Calculated properties

a 3-atom Mg cluster on bare α-Al2O3(0001) (lowest heaped or upright form) was studied in r2SCAN+rVV10, where its minimum Mg–Mg distance within the cluster equals 2.91 Å, its minimum distance to surface O atoms equals 2.05 Å, its cluster-projected net spin moment, Hirshfeld scheme equals 0.0 Bohr magnetons and its metal–support adhesion energy of the whole cluster, with the free cluster held in its adsorbed shape (positive if bound) equals 4.38 eV. an isolated Al⁰–Ni⁰ atom pair (lowest-energy state found, zero impact parameter, as a function of c.m. collision energy) was studied in scalar-relativistic LDA (remark: not checked against measurements), where its distance of closest approach r0 at E = 1 eV equals 1.514 Å, its distance of closest approach r0 at E = 3 eV equals 1.441 Å, its distance of closest approach r0 at E = 10 eV equals 1.287 Å, its distance of closest approach r0 at E = 30 eV equals 1.092 Å, its distance of closest approach r0 at E = 100 eV equals 0.868 Å and its distance of closest approach r0 at E = 300 eV equals 0.660 Å. Within r2SCAN on PBEsol geometries, randomly placed Mo atoms on Al sites in monoclinic Al8Mo3 (space group C2/m) (c = 6.1/100 per lattice site, or 8% relative to Al sites only) is found to have an approx. Al share of PDOS(EF) of 7 % and an approx. Mo share of PDOS(EF) of 93 %. Within ωB97M-V with measured sublimation enthalpies, the overall reaction MoF5(g) + (5/2) CH3CH2OH(g) = Mo(s) + (5/2) CH3CHO(g) + 5 HF(g) (remark: this method missed its lab check) is found to have a ΔH(298 K) of reaction of 1.26 eV. Within hybrid DFT (HSE06), amorphous indium zinc oxide (1:1 In:Zn) with one O replaced by N (at an O position whose bonds measured 1.86 and 1.88 Å to Zn and 2.07 Å to In before the defect was introduced) (remark: a learned potential made the glass; not checked against measurements, and a related check on crystals missed; a single hole may be bound too weakly; one site in one model) is found to have an effective U of the defect of 0.67 eV. Within r2SCAN+rVV10, CHF3 adsorbed on Si(100)-(2×1) with one NH2 and one H per dimer, all NH2 on the same side of the row (adsorbed without dissociation, 0.85/nm²) (remark: not checked against measurements) is found to have an E_slab+ads − E_slab − E_ads,free of -0.28 eV. La-substituted wurtzite GaN (25% cation-site substitution) (zero stress, one Ga36La12N48 special quasirandom structure (SQS), single-domain) was studied in hybrid DFT (HSE06) (remark: not checked against measurements), where its elastic constant C11 equals 226 GPa, its elastic constant C12 equals 109 GPa, its elastic constant C13 equals 99 GPa, its elastic constant C33 equals 250 GPa and its elastic constant C44 equals 58 GPa. the gas-phase reaction [Zn(NCO)2]2 → 2 Zn(NCO)2 was studied in r2SCAN-D4//PBE0-D3(BJ) (remark: not checked against measurements), where its Δ_dissH(298 K) equals 118.1 kJ mol⁻¹. HF on α-cristobalite SiO2 (101) with 4.9 Cl per square nanometre (adsorbed without dissociation, 0.61/nm²) was studied in CCSD(T)-corrected RPA+rSE//r2SCAN+rVV10 (remark: not checked against measurements), where its E_slab+ads − E_slab − E_ads,free equals -0.20 eV. Within r2SCAN-D4/SMD//B3LYP-D4, the aqueous cleavage of the Si-N bond of Si(NHSiH3)(NH2)2-NH2 (a cluster model of silicon nitride) by OH⁻ (3 further explicit waters, etchant at 1 mol/L, associative path) (remark: this method missed its lab check; in ωB97M-V/SMD it lies below a neighboring minimum, so is no barrier from that side) is found to have a ΔG‡ for Si-N bond cleavage via TS3 measured from the separated reactants at 25 °C of 15.2 kJ mol⁻¹. A Zn atom (bonded to 3 O; to 4 O without the defect; 2.60 Å from the defect) at an O vacancy (charge 0; the missing O was bonded to 1 In, 1 Ga and 1 Zn; nearest metals In at 1.4 Å, Ga at 1.4 Å, Zn at 2.6 Å, Zn at 3.4 Å and Zn at 3.5 Å) in low-density a-InGaZnO4 model with ρ = 5.24 g·cm⁻³ was studied in HSE06 on r2SCAN geometries (remark: such values missed their lab check; a learned potential made the glass), where its ⁶⁷Zn quadrupole coupling C_Q (eQV_zz/h) equals 55.0 MHz. Mo_4 on ML 1T-PtSe2 (most stable cluster geometry obtained, surface reaction not included) was studied in HSE06+D3(BJ)//r2SCAN+rVV10 (remark: the same calculation in r2SCAN+rVV10 missed its lab check; rests on an intact structure that is metastable against reacting with the surface; the program warned about an electronic state; the heaped form may be barely stable, or a saddle), where its average adatom–adatom binding energy per atom of the cluster, isolated-adatom reference (positive = attractive) equals 1.35 eV, its Eb = (E_slab + n E_atom − E_cluster/slab)/n equals 3.06 eV and its binding energy relative to separate adsorbed clusters of 2 and 2 atoms (positive if bound) equals 2.49 eV. Within PBEsol + Boltzmann transport with a constant relaxation time, ZrAu4 (space group Pnma) (r2SCAN structure, axes b < a < c) (remark: the same calculation in r2SCAN missed its lab check on Hall coefficients for a constant mean free path) is found to have a low-field Hall coefficient R0 for H ∥ a at T = 295 K of -6.84 ×10⁻¹⁰ m³/C, an ordinary RH at 295 K (H ∥ b, low-field limit, negative if electron-like) of -8.01 ×10⁻¹⁰ m³/C, a weak-field ordinary Hall constant at 295 K for a c-axis field (positive if hole-like) of -4.00 ×10⁻¹⁰ m³/C and a direction-averaged ordinary low-field Hall coefficient RH at 295 K (negative for electrons) of -6.29 ×10⁻¹⁰ m³/C. Within DD-PBE0 on r2SCAN geometries, copper interstitial in amorphous Al2SiO5 (0 charge state, average over supercells) (remark: not checked against measurements; a learned potential made the glass; charge or spin leaves the guest in some cells; an electronic state is unsure) is found to have a barrier to diffuse 10 Å from its lowest-energy site of 1.58 eV. Within RPBE//rev-vdW-DF2, SiCl3N(CH3)2* dissociation into SiCl2N(CH3)2* and Cl* on the Si-terminated C49-TiSi2(021) surface (a < c < b) (remark: the reactant is unbound in this method, so this means little) is found to have an activation barrier relative to the adsorbed reactant of 1.10 eV. P incorporated on the Si sublattice next to P incorporated on the Si sublattice (P_Si–P_Si) in beta-silicon nitride (charge -1, spin 1/2, about C1 symmetry, nucleus: N with 2 Si at 1.73 Å and 1 P at 1.76 Å, 1.76 Å from the atom with the most spin) was studied in PBEsol on HSE06 geometries (remark: this charge is never the stable one), where its a_iso(¹⁴N) equals -0.41 MHz, its ¹⁴N anisotropic hyperfine constant b (A∥ = a + 2b) equals 2.43 MHz, its ¹⁴N quadrupole coupling constant e²qQ/h equals -2.65 MHz and its spin-up minus spin-down electron count in the atom's Voronoi cell equals 0.057 electrons. An In atom (bonded to 5 O; 2.62 Å from the defect) at an O vacancy (charge +2; the missing O was bonded to 3 In and 2 Zn; nearest metals Zn at 2.2 Å, In at 2.4 Å, In at 2.4 Å, Zn at 2.4 Å and In at 2.6 Å) in amorphous oxide of In and Zn in the atomic ratio 1:2 was studied in LAK on r2SCAN geometries (remark: such values missed their lab check, which had only other elements; a learned potential made the glass), where its ¹¹⁵In quadrupole coupling C_Q (eQV_zz/h) equals 212 MHz. Within scalar-relativistic r2SCAN, an isolated Tc⁰–Sb⁰ atom pair (lowest-energy electronic state found) is found to have an energy of the highest occupied orbital at an internuclear distance of 0.35 Å of -5.43 eV, an energy of the highest occupied orbital at an internuclear distance of 0.4 Å of -4.76 eV, an energy of the highest occupied orbital at an internuclear distance of 0.45 Å of -4.08 eV, an energy of the highest occupied orbital at an internuclear distance of 0.5 Å of -5.39 eV, an energy of the highest occupied orbital at an internuclear distance of 0.6 Å of -3.76 eV and an energy of the highest occupied orbital at an internuclear distance of 0.7 Å of -4.37 eV. Within a collision-limit estimate on PBE0-D3(BJ), the gas-phase reaction Sn(CH2Ph)Cl3 → SnCl3 + CH2Ph (remark: not checked against measurements) is found to have a common logarithm of an upper bound on the high-pressure-limit rate constant in s⁻¹ at 200 °C of -5.1, a common logarithm of an upper bound on the high-pressure-limit rate constant in s⁻¹ at 300 °C of -0.7 and a common logarithm of an upper bound on the high-pressure-limit rate constant in s⁻¹ at 400 °C of 2.3. gaseous Mo(EtCp)(CO)2(NO) (name: dicarbonyl(ethylcyclopentadienyl)(nitrosyl)molybdenum) was studied in r2SCAN-D4//ωB97X-D3(BJ) (remark: not checked against measurements; the double hybrid and the other functionals disagree), where its first vertical ionization energy equals 7.73 eV and its AIE equals 7.54 eV. Within r2SCAN+rVV10, B substituting for Al at the 180° domain wall on (10-10) in wurtzite AlN (+4% in-plane (0001) biaxial strain, zigzag inversion domain wall IDB*, charge 0, wall coverage of one defect per 94 Å², sideways motion with the wall held flat) (remark: not checked against measurements; the path didn't fully converge) is found to have a migration barrier for the domain-wall step through the defect, easier direction of 1.924 eV, a ΔE‡ of the domain-wall step through the defect, harder direction of 1.952 eV, a highest overall energy barrier for domain-wall motion past the defect in the easier direction of 2.064 eV and an overall barrier to wall passage through the defect, higher-barrier direction of 2.065 eV. Within HSE06 on r2SCAN geometries, an O atom (bonded to 4 In at 2.18 to 2.34 Å) in amorphous oxide of In and Ga in the atomic ratio 3:1 (quenched, defect-free, sample ID 1) (remark: such values missed their lab check; a learned potential made the glass) is found to have a ¹⁷O quadrupolar coupling constant C_Q of 2.86 MHz. An O atom (bonded to 1 Ga and 2 Zn; 3.56 Å from the defect) at an O vacancy holding one H (charge -1; as H on metal; the missing O was bonded to 1 In and 2 Ga; nearest metals Ga at 1.5 Å, Ga at 1.7 Å, In at 2.7 Å, Zn at 3.1 Å and In at 3.5 Å) in amorphous multicomponent oxide with In, Ga and Zn cations in a mole ratio of 1:3:2 was studied in HSE06 on r2SCAN geometries (remark: such values missed their lab check; a learned potential made the glass; metals trap two of the electrons, and in HSE06 such forms are almost never as stable as charge +1), where its ¹⁷O quadrupolar coupling constant C_Q equals 4.65 MHz. Within r2SCAN + one-dimensional multiphonon theory with HSE06 coupling, a H interstitial defect next to a H interstitial defect (H_i–H_i) in monoclinic hafnium oxide (space group P21/c) (spin magnetic moments of 1 and 0 μB in charge states -1 and -2, respectively, metastable in charge state -2) (remark: one charge is never the lowest (negative U); the pair isn't bound at some charges; one vibration describes it poorly; the carrier changes its orbital on the way; the host also self-traps holes; other routes probably dominate; depends on where the coupling is taken; such values missed their lab check badly, and real capture can be far faster) is found to have a direct NMP hole capture cross section, 300 K, charge state -2 of 6.2e-20 cm².